Simulation summary

When orthorhombic Sr3AlP3 (space group Pnma, #62) (for T = 600 K) is calculated with r2SCAN+rVV10, the median phonon MFP for thermal transport is 12 nm, the median heat-carrier speed is 2.3 km s⁻¹ and the median lifetime of heat-carrying phonons is 5.3 ps.
We ran DFT (r2SCAN) on barite-type barium chromate and found that its E_form is -2.58 eV per atom. Measurements on BaCrO4 (Pnma) find a formation enthalpy of -1428 kJ/mol, or -2.4667 eV/atom (298 K).